Within r2SCAN+rVV10 with HSE06 band edges, the R-3m RbLuSe2(10-14)/P2/c YTaO4(001) interface is found to have a valence band offset (RbLuSe2 relative to YTaO4) of 2.96 eV and a conduction band offset (RbLuSe2 relative to YTaO4) of -0.0170 eV.
Within r2SCAN+rVV10 with HSE06 band edges, the I-42d CuBS2(110)/P42/mmc PtS(101) interface is found to have a valence band offset (CuBS2 relative to PtS) of -0.391 eV and a conduction band offset (CuBS2 relative to PtS) of 0.779 eV.
the Cc Cu2SiS3(010)/Fd-3m Y2Ti2O7(110) interface was studied in r2SCAN+rVV10 with HSE06 band edges, where its valence band offset (Cu2SiS3 relative to Y2Ti2O7) equals 2.74 eV and its conduction band offset (Cu2SiS3 relative to Y2Ti2O7) equals 0.749 eV.
the R-3m LiRhO2(10-14)/F-43m ZnSe(110) interface was studied in r2SCAN+rVV10 with HSE06 band edges, where its valence band offset (LiRhO2 relative to ZnSe) equals -0.0793 eV and its conduction band offset (LiRhO2 relative to ZnSe) equals 0.962 eV.